Within DFT-PBEsol, HfZr2MoC4 [R3m] is found to have a bulk modulus of 269 GPa. monoclinic MgNb₃O₈ [Cm] was studied in DFT-PBEsol, where its bulk modulus equals 151 GPa. tetragonal Ca₂Ge₃InIr₄ [P-4m2] was studied in HSEsol, where its bulk modulus equals 153 GPa. monoclinic CoMn₂S₄ [C2/m] was studied in DFT-PBEsol (remark: not the ground state), where its bulk modulus equals 118 GPa. Within PET-MAD-S 1.6 (machine-learned potential), BeZnSn2As4 [I-42m] is found to have a bulk modulus of 61 GPa. Within PET-OMat-S (machine-learned potential), trigonal Co₂Fe₃Mn [P-3m1] is found to have a bulk modulus of 205 GPa. TiIrSi [P-6m2] was studied in PET-MAD-S 1.6 (machine-learned potential), where its bulk modulus equals 178 GPa. Within PET-OMat-S (machine-learned potential), trigonal Mg₂Pd₃Sb [P-3m1] is found to have a bulk modulus of 101 GPa. orthorhombic Au₄MgTi [Cmmm] was studied in DFT-PBEsol, where its bulk modulus equals 149 GPa. orthorhombic AgKO₂ [Cmcm] was studied in MACE-MPA-0 (machine-learned potential), where its bulk modulus equals 30 GPa. Within DFT-PBEsol, BaSrAl4O8 [Imm2] is found to have a bulk modulus of 88 GPa. rhombohedral C₂Ga₁₃ [R-3m] was studied in PET-OMat-S (machine-learned potential), where its bulk modulus equals 58 GPa.